First-principles data

Ge3Sn3C2 (R3m) / HSE03 / mean density of states in a window of roughly ±0.2 eV centred on EF 0.161 states/eV per atom
AlBNP (Pmm2), +2.4% uniaxial strain along [001], other dimensions held / rSCAN / mean density of states in a window of roughly ±0.2 eV centred on EF 0.168 states/eV per atom / average Fermi velocity 8.303 10⁵ m/s
Y2LuAuZn2 (P-3m1) / DFT-HSE06 / mean density of states in a window of roughly ±0.2 eV centred on EF 0.584 states/eV per atom
Cr3Ge (Pm-3n), -3% biaxial strain in the (001) plane, other dimensions held / DFT-PBEsol / mean density of states in a window of roughly ±0.2 eV centred on EF 0.689 states/eV per atom / E(ε) − E(0) 43.83 meV atom⁻¹ / ⟨σ∥⟩ (tension positive) -21.85 GPa
Hf3Ag (P4/mmm) / optPBE-vdW / mean density of states in a window of roughly ±0.2 eV centred on EF 0.847 states/eV per atom
AlB2-type HfB2 (P6/mmm), +2% uniaxial strain along [1-100], other dimensions held / DFT-PBEsol / mean density of states in a window of roughly ±0.2 eV centred on EF 0.098 states/eV per atom / E(ε) − E(0) 7.246 meV atom⁻¹ / uniaxial normal stress (compression negative) 11.64 GPa
Cu2InMnSe4 (I-42m) / DFT-r2SCAN / mean density of states in a window of roughly ±0.2 eV centred on EF 0.377 states/eV per atom / spin polarization near the Fermi level 93.82 % / maximum spin magnetic moment on a single atom 4.234 μB
HfSnSe2Te2 (P3m1) / optB88-vdW / mean density of states in a window of roughly ±0.2 eV centred on EF 0.226 states/eV per atom